DFT results

r2SCAN+rVV10//rev-vdW-DF2 predicts that the reaction Ni(EtCp)2(g) + Al(CH3)3(g) + 1/2 H2(g) → NiAl(s) + 2 cyclo[C(CHCH3)CHCHCHCH](g) + 3 CH4(g) (remark: this method missed its lab check, putting depositions too far uphill) has a reaction energy without zero-point or thermal corrections of -1.45 eV, a Gibbs reaction energy at 200 °C, all gases at 1 bar each of -2.89 eV, a Gibbs reaction energy at 300 °C, all gases at 1 bar each of -3.18 eV and a Gibbs reaction energy at 400 °C, all gases at 1 bar each of -3.46 eV.
r2SCAN+rVV10 on r2SCAN geometries gives (100) cleavage with Ca replacing Mo atoms at the fracture plane in molybdenum in Im3̄m (2.52 Ca per nm² or 1 per 4 primitive cells of the plane, neutral cell, cut between atomic planes 1.58 Å apart) (remark: the same calculation in r2SCAN missed its lab check; r2SCAN probably overstates the clean faces' magnetism) a change in relaxed work of separation per Ca atom (bulk-to-surface segregation energy, negative if embrittling) of -4.70 eV and a relative change in relaxed cleavage energy compared with the pristine crystal of -25.3 %.
HSE06 on r2SCAN geometries predicts that the 108 O atoms in amorphous indium gallium oxide with an atomic In:Ga ratio of 1:1 (defect-free, quenched sample 6) (remark: such values missed their lab check; a learned potential made the glass) has a mean absolute C_Q(¹⁷O) (all sites) of 4.10 MHz, a mean absolute ¹⁷O quadrupolar coupling constant C_Q over the 74 sites coordinated by 3 metal atoms of 4.82 MHz and a mean absolute ¹⁷O quadrupolar coupling constant C_Q over the 34 sites coordinated by 4 metal atoms of 2.54 MHz.
r2SCAN molecular dynamics gives the recoil ejection of Hf from the surface of amorphous HfO₂ with an OH surface density of 6.7 per nm² (kick along the outward normal to the Hf atom, which has 7 Hf-O bonds to the surface and lies 4.27 Å below the highest atom, 1.19 nm² cell at 0 K, one trajectory after a recoil of 27.55 eV, the departing fragment being the kicked atoms with any ligands that hung on them, less any that have broken away) (remark: a learned potential made the glass) a surface-normal kinetic energy of the escaping fragment at 10.3 fs of 25.59 eV, a surface-normal kinetic energy of the escaping fragment at 19.3 fs of 23.03 eV, a surface-normal kinetic energy of the escaping fragment at 29.8 fs of 20.56 eV, a surface-normal kinetic energy of the escaping fragment at 40.3 fs of 18.27 eV, a surface-normal kinetic energy of the escaping fragment at 52.3 fs of 15.83 eV and a surface-normal kinetic energy of the escaping fragment at 65.8 fs of 13.24 eV.
r2SCAN meta-GGA predicts that an O atom (bonded to 2 In and 1 Ga; 3.52 Å from the defect) at interstitial H (charge -1; as a hydroxyl; nearest metals Zn at 2.3 Å, In at 2.4 Å, In at 2.5 Å, In at 3.0 Å and In at 3.2 Å) in amorphous In-Ga-Zn oxide (In:Ga:Zn = 3:1:1) (remark: not checked against measurements; a learned potential made the glass; it may ionize in a larger cell; metals trap two of the electrons, and in HSE06 such forms are almost never as stable as charge +1; without the cell's charged background, about 0.2 eV higher per unit of positive charge; with the core hole its sign may differ) has an initial-state oxygen 1s core-electron binding energy minus its mean value in the film without defects of -0.48 eV and an O 1s BE shift (initial state only, same atom, defective minus pristine) of -0.37 eV.
harmonic transition-state theory on rev-vdW-DF2 predicts that the reaction CHC(O)CC(O)O* + O* → CC(O)CC(O)O* + OH* on the Ir(100) surface (remark: this method missed its lab check on barriers) has a log10 of the site-normalized backward rate constant in s⁻¹ at unit coverages, 300 °C of 9.7.
r2SCAN-D4//ωB97X-D3(BJ) predicts that the product complex of the gas-phase protolysis InFI2 + HI → InI3 + HF (singlet) (remark: not checked against measurements) has an enthalpy at 298 K with respect to the infinitely separated reactants of -106.9 kJ mol⁻¹.
r2SCAN+rVV10 predicts that a surface Al atom (bonded to 5 O, and to Cl of the adsorbate; 1.6 Å below the adsorbate-free surface's top heavy atom) beside reacted SiCl4 (split into Cl3Si (on O) and Cl (on Al)) on hydroxylated α-Al2O3(1-102), with 4.1 terminal OH and 4.1 bridging OH per nm² (coverage 0.82 per nm²) (remark: other products may be lower) has a length of the shortest aluminum–oxygen bond of 1.79 angstrom, a max. Al-O bond distance of 2.01 angstrom and a bond length between surface Al and adsorbate Cl of 2.34 angstrom.
r2SCAN+rVV10 predicts that one O adatom on adsorbate-free wurtzite ZnO(101̄0) has a shortest distance to an O atom at the transition state of the lowest-barrier hop of 1.51 angstrom, an adatom z coordinate at the saddle point of the easiest hop, with the clean surface's topmost atom at z = 0 of 0.53 angstrom, a q_Bader at the saddle point of the easiest hop of -0.71 e and an abs(m_s) of the adatom from Hirshfeld partitioning, saddle point of the lowest-barrier hop of 0.00 Bohr magnetons.
rev-vdW-DF2 gives the band of the skeletal bend at B bonded to two Cl and O (one mode per cell) at the reacting site after the step O-H* + BCl3 → O-BCl2* + HCl on α-cristobalite SiO2(101) with 4.9 single silanols per nm² (1.6 nm² cell) (remark: not checked against measurements; the product may have lower forms; less sure, as it couples to atoms that were held) a surface-normal component of the infrared intensity per cell of 0.3 km/mol.
r2SCAN meta-GGA gives an O atom (bonded to 3 In and 1 Zn at 1.99 to 2.49 Å) in amorphous indium gallium zinc oxide with an atomic ratio of In:Ga:Zn = 10:1:1 (defect-free, quenched sample 7) (remark: such values missed their lab check; a learned potential made the glass) a ¹⁷O quadrupole coupling C_Q (eQV_zz/h) of 3.80 MHz and a quadrupole asymmetry parameter η of 0.41.
RPBE on r2SCAN geometries gives Zn on Nb's site in amorphous Ni60Nb40 (mean over sites) (remark: the same calculation in r2SCAN missed its lab check; a learned potential made the glass; only 2 sites gave a value; sites were chosen for an easy hop of the host's atom) an excess activation energy of vacancy-mediated hopping over Nb's own (hop barrier difference less vacancy binding) of -0.35 eV.